Computed values

r2SCAN predicts that Sc5As4P (I4/m, #87) has an average Sc Bader charge of 1.68 e, an average As Bader charge of -1.67 e and an average P Bader charge of -1.76 e.